{"formula": "O-deficient site (V_O) with added H close to the a-SiO₂/a-InGaZnO₄ interface", "case": "5.6 Å deep in a-SiO₂, measured from interface 1", "xc": "DFT-r2SCAN", "remark": "one site in one model; the passivant doesn't stay bonded at the defect; its depth differs with its charge; not checked against measurements", "binding energy with respect to atomic H (positive = exothermic binding), q = +2 → +2 [eV]": 1.99}